Calculated properties

[OFR2] InVSe₂ (P6̄m2): volume = 21 Å³ per atom